Simulation summary

Within RPBE ΔSCF on r²SCAN+rVV10 geometries, a surface Rh atom (bonded to 9 Rh, and to Cl of the adsorbate; level with the adsorbate-free surface's top heavy atom; one of 6 alike) beside the adsorbed product of the step TiCl3* → TiCl2* + Cl* (earlier: TiCl4 dissociates at its bond to Cl) on bare Rh(111) surface (θ = 1.01 nm⁻²) (remark: its lab check passed, but had no case like this; the product may have lower forms) is found to have a binding energy of the Rh 3d5/2 photoemission line (zero at the Fermi level, calibrated using one measured line) of 306.89 eV and a XPS chemical shift of Rh 3d5/2 from the substrate component of -0.33 eV.